DFT results

amorphous Al2O3 on SnO(001), Sn atom (bonded to 4 O at 2.06 to 2.14 Å and 1 Al at 2.66 Å; 1.9 Å from the defect's centre; 2.0 Å into the SnO from the interface) at a regular Sn-Al bond with added H (charge +1; 0.3 Å into the SnO from the interface) in a stack by HSE06 on HSE06+D3(BJ) geometries (remark: one small model of the interface; the passivant doesn't stay bonded at the defect; the named bond stays whole, and another breaks) -> intrinsic-atomic-orbital (IAO) charge of Sn (ground state) 1.16 e